DFT results

| crystal | case | theory | remark | result |
|---|---|---|---|---|
| low-cristobalite SiO2(101) with 4.9 single silanol groups per square nanometre | reaction O-SiMe2(NMe2)* + H → O-SiMe2* + HNMe2 (ligand's removal by a hydrogen atom; following O-H* + SiMe2(NMe2)2 → O-SiMe2(NMe2)* + HNMe2; the grafted Si is bonded to one O of the surface), 1.63 nm² cell | HSE06-D3(BJ)//r2SCAN+rVV10 with a CCSD(T) cluster correction | not checked against measurements; the saddle covers only part of the step | overall barrier (largest rise from any state to a later one, desorption included) 0.53 eV |
| Si(100)-(2×1), with one F on each dimer atom | etch step (*Si)2(*SiF)SiF → the surface without it + SiF2(g) (SiF2 leaving, with its neighbour's F), 1.18 nm² cell | HSE06-D3(BJ)//r2SCAN+rVV10 | r2SCAN+rVV10 missed its lab check on barriers; for the first to leave a perfect terrace; other bonds change too; the products lie above the transition state; the saddle covers only part of the step | overall barrier (largest rise from any state to a later one, desorption included) 4.92 eV |
| C migration (outward) at RuAl(100) (Al termination) | 1.4 C atoms/nm², from its most stable site up to 2.15 Å deep to that on the surface | rev-vdW-DF2 | not checked against measurements | overall barrier (without zero-point energy) 1.06 eV; zero-point correction to the barrier -0.04 eV; rate prefactor (300 °C) 1.1e+13 s⁻¹ |
| Cu(111) whose terrace holds 4.6 Br atoms per nm² | etch step *CuBr + *Br → CuBr2(g) (the Cu is an adatom, and takes Br from the terrace), 0.88 nm² cell | r2SCAN+rVV10 | not checked against measurements; the open-shell product is less sure; the saddle may be that of another motion | overall barrier (largest rise from any state to a later one, desorption included) 3.41 eV |